With GFN1-xTB (tight binding), we obtain for Ge [P43212] (+0.5% biaxial strain in the (001) plane) a hole eff. mass (directional harmonic avg.) of 0.204 m0, an E(ε) − E(0) of 0.495 meV per atom and an average in-plane stress (tensile positive) of 0.699 GPa. In the lab, unstrained Ge (Fd-3m) shows a hole mass of 0.34 m_e (density-of-states, split-off band included).